Simulation summary

* F interstitial at the coincidence-site-lattice interface between RuAl(110) and O-terminated α-SiO₂(0001) (quartz), one solute atom per 1.26 nm², matched at 10:6 surface cells, rotated by 0°, SiO2 strained by 1.1% and -1%: DFT-r2SCAN (remark: not checked against measurements; an idealized interface, with no sites tried inside the SiO2; the partner has distorted; may not be fully relaxed; the host has moments that may be an artifact; the interface was relaxed in a higher electronic state; the conductor would break within itself first; the fracture surfaces are metastable; the bare oxygen-rich face may have a lower form) fracture-surface segregation energy of an interstitial solute relative to bulk RuAl, solute on the RuAl side (negative if bound) -6.20 eV
* 3C-CSi [F4̄3m], Cu_C, charge +2, 1 unpaired electron, no free-carrier scattering, 1e20 defects/cm³: PBEsol (partly with r2SCAN force constants) + T-matrix and Boltzmann transport (remark: the same calculation in r2SCAN missed its lab check on dopants that give free carriers; the defect's scattering is probably a little low; leaves out scattering by the defect's spin or reorientation; may not be converged in the phonon mesh; rough, as its electronic state depends on the k-points; sensitive to a small gap between the defect's levels) κ_lat at room temperature with the defect modeled as a pure force-constant perturbation 154 W/m·K
* diamond-cubic Ge, (Si_Ge + N_Ge) complex, at the measured lattice, charge 0, spin 1/2, about Cs symmetry, nucleus: Ge with 4 Ge at 2.45 Å, 4.0 Å from the atom with the most spin, mean of 2 alike: DD-PBE0 on HSE06 geometries (remark: the isotropic part lacks core polarization) a_iso(⁷³Ge) -11.3 MHz, anisotropic ⁷³Ge hyperfine coupling constant b (A∥ = a + 2b) -1.92 MHz
* wurtzite GaN [P6₃mc], (Beᵢ + Mn_Ga) complex, charge +2, Cs symmetry, local vibrational mode: the 2nd highest of 7: DFT-r2SCAN harmonic wavenumber ν̃ 820 cm⁻¹